[r2SCAN] orthorhombic Ba2Au5Ag5 in Pmmm, point defect Cs_Ba (next to 12 Ag and 6 Au), 12.5% Cs: density of states within about 0.4 eV of the Fermi energy = 0.361 states/eV per atom
[HISS] orthorhombic Y2Ni3TiGe4 in C222, point defect Ga_Ge (site 1 of 3), 1 in 12: density of states within about 0.4 eV of the Fermi energy = 0.295 states/eV per atom
[HSE06] orthorhombic RbAlS2 in Ama2: ΔEf = -1.41 eV per atom
[PBEsol+D3(BJ)] NaAlP2Se6, sheet: CBM depth below vacuum = 4.02 eV
[HSE06+D3(BJ)] TaPdNiTe3 in P21/m (remark: doubtful: it includes the strain energy of another functional's geometry): ΔEf = -0.46 eV per atom
[PET-OMAD-S (machine-learned potential)] monoclinic CaPtGe in P2_1/c: lowest zone-center optical phonon frequency (negative if imaginary) = 42.56 cm^-1
[MS0] hexagonal ScRhAs in P-62m, (10-10) facet, 22.7 Å film (remark: doubtful: it includes the strain energy of another functional's geometry): surface energy σ = 1.67 J m-2
[HSE06] rhombohedral SrIn2P2 in R-3m: calculated largest energy gap near the Fermi level = 0.875 eV, calculated electronic gap between occupied and empty levels = 0.875 eV
[HSE06] monoclinic Ti5V3C2N2 in Cm: calculated energy gap = 0.00 eV
[LDA] ordered Sn0.8Ge0.2SSe, point defect V_S⁰ (site 1 of 5) in a sheet, 30-atom cell (remark: doubtful: the moment doesn't fit the electron count, so bands are partly filled on this k-mesh): total spin moment ms of the cell = 0.667 Bohr magnetons, maximum local spin moment = 0.133 Bohr magnetons
[HSE06] trigonal nickel perrhenate in P-3m1: calculated largest energy gap near the Fermi level = 4.931 eV, calculated electronic gap between occupied and empty levels = 4.931 eV, maximum local spin moment = 1.764 Bohr magnetons
[PBEsol] monoclinic Ti6VRh5 in C2/m, point defect Ni_Rh (next to 4 Rh, 8 Ti and 2 V), 1 in 15: density of states within about 0.4 eV of the Fermi energy = 0.908 states/eV per atom
[HSE06] cubic CsKSiH6 in F-43m, (110) facet, 11.4 Å film: calculated energy gap = 3.17 eV
[SOGGA] cubic indium monotelluride in Fm-3m, point defect S_Te, 1 in 16: density of states within about 0.4 eV of the Fermi energy = 0.417 states/eV per atom
[EV93] orthorhombic ordered Mg0.5Cd0.5Te in Pmc2_1: calculated largest energy gap near the Fermi level = 2.091 eV, calculated electronic gap between occupied and empty levels = 2.091 eV
[PBEsol+DMFT] CrAg3Se4 in P-43m, Cd substituting for Ag, 1 in 12: long-time d-shell moment in the paramagnet (maximum over sites) = 2.199 Bohr magnetons, largest instantaneous d-shell magnetic moment = 2.723 Bohr magnetons